Computed values

crystal  case  functional  remark  log₁₀ of the upper-bound high-pressure-limit rate coefficient in s⁻¹ at 200 °C  log₁₀ of the upper-bound high-pressure-limit rate coefficient in s⁻¹ at 300 °C  log₁₀ of the upper-bound high-pressure-limit rate coefficient in s⁻¹ at 400 °C
gas-phase reaction WOCl4(SMe2) → WOCl4 + Me2S  -  a collision-limit estimate on r²SCAN-D4//PBE0-D3(BJ)  not checked against measurements  10.9  12.2  13.0
the gas-phase reaction Rh(tfac)3 → Rh(tfac)2 + tfac  tfac: trifluoroacetylacetonato  a collision-limit estimate on r²SCAN-D4//PBE0-D3(BJ)  not checked against measurements  -13.3  -7.1  -2.7
gas-phase reaction ZrF4 → ZrF3 + F  -  a collision-limit estimate on r²SCAN-D4//PBE0-D3(BJ)  not checked against measurements  -54.2  -41.7  -32.9
gas-phase reaction AlCl(NH2)2 → AlCl(NH2) + NH2  -  a collision-limit estimate on r²SCAN-D4//PBE0-D3(BJ)  not checked against measurements  -28.1  -20.0  -14.4
the gas-phase reaction BMe(NMe2)2 → B(NMe2)2 + Me  -  a collision-limit estimate on r²SCAN-D4//PBE0-D3(BJ)  not checked against measurements  -23.7  -16.3  -11.2
gas-phase reaction SeH(NMe2) → SeH + NMe2  -  a collision-limit estimate on ωB97M(2)//PBE0-D3(BJ)  not checked against measurements  -4.9  -0.9  1.9
gas-phase reaction InCl3 → InCl2 + Cl  -  a collision-limit estimate on CCSD(T)//PBE0-D3(BJ)  not checked against measurements  -21.7  -14.9  -10.1
gas-phase reaction InBr3(AsH3) → InBr3 + AsH3  -  a collision-limit estimate on CCSD(T)//PBE0-D3(BJ)  not checked against measurements  11.5  12.4  13.1
the gas-phase reaction AlCl2(OEt) → AlCl2 + OEt  -  a collision-limit estimate on PBE0-D3(BJ)  not checked against measurements  -29.4  -20.9  -14.9
gas-phase reaction AsFCl2 → AsCl2 + F  -  a collision-limit estimate on CCSD(T)//PBE0-D3(BJ)  not checked against measurements  -30.6  -22.3  -16.5
the gas-phase reaction LuMe3 → LuMe2 + Me  -  a collision-limit estimate on CCSD(T)//PBE0-D3(BJ)  not checked against measurements  -12.9  -7.5  -3.8
gas-phase reaction [GaMe2(OMe)]2 → 2 GaMe2(OMe)  -  a collision-limit estimate on ωB97M-V//PBE0-D3(BJ)  not checked against measurements  -0.5  3.0  5.4